Calculated properties

compound & symmetry & functional & lattice parameter along the a axis [Å] \\
\hline
Pt$_{2}$InS$_{3}$ & P$\bar{3}$m1 & r2SCAN & 7.228 \\